Computed values

When the band of the torsion of OH bonded to Hf (one mode per cell) at the reacting site before the step Hf-O-H* + Hf(NMe2)4 → Hf-O-Hf(NMe2)3* + HNMe2 (earlier: HfCl4 binds at O-H and loses Cl as HCl, then H2O replaces the grafted group's Cl with OH, releasing HCl (three times)) on OH-terminated α-cristobalite SiO$_2$(101) with 4.9 single Si-OH groups per nm² (in-plane cell area of 1.6 nm²) is calculated with r2SCAN+rVV10 (remark: such values missed their lab check in r2SCAN+rVV10; less sure, as it couples to atoms that were held), the harmonic wavenumber is 429 cm-1 and the harmonic wavenumber with D in place of H is 328 cm-1.